Computed values

At the DFT-PBEsol level, InSn3 in I4/mmm (remark: doubtful) shows an enthalpy of mixing ΔH_mix with respect to pure I4/mmm indium and I4/mmm tin of 3.610 meV per atom.